First-principles data

## bare Co(0001), surface Co atom (bonded to 9 Co, and to Cl and W of the adsorbate; level with the adsorbate-free surface's top heavy atom; one of 3 alike) beside the adsorbed product of the step WCl5 → WCl4* + Cl*, coverage 1.19 per nm²
r2SCAN ΔSCF on r2SCAN+rVV10 geometries results
remark: its lab check passed, but had no case like this; the program warned about the relaxation's electronic state; the product may have lower forms; about the mean of a spin-split line
core-level Co 2p3/2 binding-energy shift (relative to the substrate's own line): -0.11 eV
initial-state part of the Co 2p3/2 shift (relative to the substrate's own line): -0.14 eV
final-state (screening) part of the Co 2p3/2 shift (relative to the substrate's own line): 0.03 eV